{"formula": "Ta2PtPd", "sg": "Cmmm", "xc": "HSE", "volume [Å³/atom]": 16}
{"formula": "La2PtCuGe2", "sg": "No. 187", "xc": "SOGGA", "volume [Å³/atom]": 22}